Computed values

r2SCAN+rVV10 run on Ta2S5 (C2/m) finished: net spin moment = 0.0 Bohr magnetons per atom
r²SCAN run on Sm2Co2Si2B (C2/m) (remark: 4f moments left out) finished: net spin moment = 0.0 Bohr magnetons per atom
r²SCAN run on ZrVGe2 (P-3m1, no. 164) finished: net spin moment = 0.0 Bohr magnetons per atom
r²SCAN run on NbSe4 (P4/mcc, no. 124) finished: net spin moment = 0.0 Bohr magnetons per atom
r2SCAN+rVV10 run on HfMoO5 (P21/c, no. 14) finished: net spin moment = 0.0 Bohr magnetons per atom
r2SCAN+rVV10 run on CuSn2O3 (P21/c) finished: net spin moment = 0.0 Bohr magnetons per atom
r2SCAN+rVV10 run on La2Mo2Te5 (P4/mmm, no. 123) finished: net spin moment = 0.0 Bohr magnetons per atom
r²SCAN run on TbFe4Ge2 (P42/mnm, no. 136) (remark: 4f moments left out) finished: net spin moment = 1.4 Bohr magnetons per atom
r2SCAN+D4 run on As2Te3 (P63) finished: net spin moment = 0.0 Bohr magnetons per atom
r²SCAN run on Sc3CrC4 (Immm, no. 71) finished: net spin moment = 0.0 Bohr magnetons per atom
r²SCAN run on Ta3WBe5B3 (P-6m2, no. 187) finished: net spin moment = 0.0 Bohr magnetons per atom
r2SCAN+rVV10 run on LuAg3Br6 (R-3m, no. 166) finished: net spin moment = 0.0 Bohr magnetons per atom